compound	space group	system	functional	remark	result
Er2NO	R-3m	-	SevenNet-l3i5 (machine-learned potential)	not the ground state	lowest zone-center optical phonon frequency (negative if imaginary) 97.38 cm^-1
ordered W0.5Mo0.5S2	-	free-standing 2D crystal	DFT-LDA	doubtful: it includes the strain energy of another functional's geometry	E_form -1.0 eV per atom